Computed values

formula & case & functional & remark & enthalpy relative to the separated reactants at 298 K [kJ mol⁻¹] \\
\hline
the product complex of the gas-phase ligand exchange ZnCl2 + AlH3 → ZnHCl + AlH2Cl & singlet & PBE0-D3(BJ)//ωB97X-D3(BJ) & not checked against measurements & -168.5 \\
product complex of the gas-phase reaction Hf(CH3O)3Cp + C6H5OH → Hf(OC6H5)(CH3O)2Cp + CH3OH & singlet; second reactant: a molecular model of a phenolic hydroxyl; surface modeled: an oxidised carbon mask, or a resist & r²SCAN-D4//ωB97X-D3(BJ) & not checked against measurements & -50.2 \\
reactant complex (RC) for Si(CH₃)₃(OCH₃) + Si(NH₂)(OSiH₃)₃ → Si(CH₃)₃(NH₂) + Si(OCH₃)(OSiH₃)₃ in the gas phase & singlet; second reactant: a molecular model of an amino group on oxide; surface modeled: silicon oxynitride & r²SCAN-D4//ωB97X-D3(BJ) & not checked against measurements & -29.2 \\
the product complex of the gas-phase abstraction RhCl3 + SiCl3 → RhCl2 + SiCl4 & doublet & PW6B95-D3(BJ)//ωB97X-D3(BJ) & not checked against measurements; a ground state's spin is unsure & -277.7 \\